We ran DFT-PBE on a neutral O vacancy (V<sub>O</sub>) in BiRuO<sub>3</sub> [R3c] (30-atom cell, μ<sub>i</sub> = μ<sub>i</sub>(pure element)) (remark: doubtful: it includes the strain energy of another functional's geometry) and found that its energy of formation is 2.54 eV.

We ran DFT (LDA) on an isolated sheet of MoSeTe [R3m] (1 monolayer) and found that its ΔE<sub>f</sub> is -0.38 eV/atom.

We ran optB88-vdW on a sheet of 2H-CdI2 [P-3m1] (1 layer) and found that its E<sub>vac</sub> − E<sub>CBM</sub> is 4.15 eV.

We ran DFT (r2SCAN) on the (11-20) surface plane of NiFe [R-3m] (slab thickness = 6.3 Å) (remark: doubtful: it includes the strain energy of another functional's geometry) and found that its specific surface energy is 2.26 J m-2.